Computed values

rev-vdW-DF2 gives the gas-to-solid reaction forming one W(s) from WCl5(g) and 5/2 HCOOH(g), with 5/2 CO2(g) and 5 HCl(g) as by-products (remark: this method missed its lab check, putting depositions too far uphill) a reaction energy (electronic) of 0.74 eV, a Δ_rG at 200 °C, p_i = 1 bar for every gas of -2.04 eV, a Δ_rG at 300 °C, p_i = 1 bar for every gas of -2.53 eV and a Δ_rG at 400 °C, p_i = 1 bar for every gas of -3.01 eV.
optB88-vdW//rev-vdW-DF2 gives the reaction TiCl4(g) + 11/2 SiH4(g) → TiSi2(s) + 1/2 SiCl2(g) + 3 SiH3Cl(g) + 13/2 H2(g) (remark: this method missed its lab check, putting depositions too far uphill) a reaction energy (electronic) of 0.89 eV, a Δ_rG at 200 °C, p_i = 1 bar for every gas of -1.14 eV, a Δ_rG at 300 °C, p_i = 1 bar for every gas of -1.52 eV and a Δ_rG at 400 °C, p_i = 1 bar for every gas of -1.92 eV.